Calculated properties

tetragonal AlIn4AgSe8 [P-42m] by r2SCAN+rVV10 and r2SCAN -> frequency of the strongest IR mode 220 cm^-1, band strength A of the most intense IR absorption 605 km/mol, ΣI_IR 2695 km/mol, highest longitudinal-optic (LO) polar mode frequency 370 cm^-1
SrMo3O6(PO4)2 [P21/m] by r2SCAN+U and HSE06 -> frequency of the strongest IR mode 977 cm^-1, band strength A of the most intense IR absorption 3218 km/mol, ΣI_IR 20841 km/mol, highest longitudinal-optic (LO) polar mode frequency 1219 cm^-1
orthorhombic C5H9N2O8Y [C2221] by r2SCAN+rVV10 and r2SCAN -> frequency of the strongest IR mode 3463 cm^-1, band strength A of the most intense IR absorption 1611 km/mol, ΣI_IR 14652 km/mol, highest longitudinal-optic (LO) polar mode frequency 3481 cm^-1
rhombohedral ScGd3O6 [R-3] by PBEsol -> frequency of the strongest IR mode 313 cm^-1, band strength A of the most intense IR absorption 2537 km/mol, ΣI_IR 9264 km/mol, highest longitudinal-optic (LO) polar mode frequency 606 cm^-1
triclinic SnAg2BaTe3S [P1] by r2SCAN+rVV10 and r2SCAN -> frequency of the strongest IR mode 325 cm^-1, band strength A of the most intense IR absorption 383 km/mol, ΣI_IR 1287 km/mol, highest longitudinal-optic (LO) polar mode frequency 339 cm^-1
orthorhombic ZnBi2B2O7 [Pba2] by r2SCAN -> frequency of the strongest IR mode 896 cm^-1, band strength A of the most intense IR absorption 1185 km/mol, ΣI_IR 11743 km/mol, highest longitudinal-optic (LO) polar mode frequency 1421 cm^-1
monoclinic BaCaVO9P2 [P21/c] by r2SCAN+U and HSE06 -> frequency of the strongest IR mode 932 cm^-1, band strength A of the most intense IR absorption 1110 km/mol, ΣI_IR 10052 km/mol, highest longitudinal-optic (LO) polar mode frequency 1195 cm^-1
monoclinic C12H16K2N12O16Zn [C2/m] by r2SCAN+rVV10 and r2SCAN -> frequency of the strongest IR mode 3137 cm^-1, band strength A of the most intense IR absorption 8841 km/mol, ΣI_IR 60510 km/mol, highest longitudinal-optic (LO) polar mode frequency 3490 cm^-1